Simulation summary

Calculations on the TmPdAl (001) surface (No. 62) (top layer Tm, then Pd) with r²SCAN yield an E_vac − E_F of 3.40 eV.